Calculated properties

- As3SbSe2Te4 [R3m]: r2SCAN+D3(BJ) computed VBM–CBM gap 0.27 eV